Simulation summary

* Ni6GaAl (space group P4/mmm), at 3 GPa: PET-OMat-S (machine-learned potential) average volume per atom 11.1 Å³/atom
* CuO (space group P4<sub>2</sub>/mmc), uniaxial strain ε = +1% along [110]: PET-MAD-S 1.6 (machine-learned potential) strain energy E<sub>s</sub> 0.041 meV/atom, longitudinal stress in uniaxial tension (+) or compression (−) 0.093 GPa
* Sn6S5Se (space group Amm2), at 1 GPa: optB88-vdW calculated band gap E<sub>g</sub> 0.31 eV
* PbCd<sub>4</sub>Se<sub>5</sub> (space group Imm2), (010) biaxial strain, ε = +0.75%: DFT-PBE m<sub>e</sub>* 0.82 m_0
* ThCrSe<sub>3</sub> (space group Cmcm): SevenNet-l3i5 (machine-learned potential) (remark: without LO-TO splitting) highest Γ-point phonon frequency 206 1/cm
* GaAl2BN4 (space group P1): PET-MAD-S 1.6 (machine-learned potential) (remark: doubtful: the cells may differ in a second way, such as a distortion that only some of them made, so their differences needn't come from the stated change) shear modulus (VRH average) 116.7 GPa, Young's modulus (Voigt–Reuss–Hill average) 292.7 GPa, highest zone-center phonon frequency of the computed cell 1298 1/cm, total-energy difference E − E(ordered Pm) -27.07 meV/atom, Poisson's ratio (Voigt–Reuss–Hill average) 0.254, polycrystalline longitudinal sound velocity 9.416 km/s
* ZnSiN2 (space group P3m1), +0.75% biaxial strain in the (0001) plane: DFT-PBEsol strain perpendicular to the (0001) plane -0.338 %
* MgSnGe<sub>2</sub>Sb<sub>4</sub> (space group Cm), uniaxial strain ε = -3% along [010]: DFT-r2SCAN average volume per atom 26.0 Å³/atom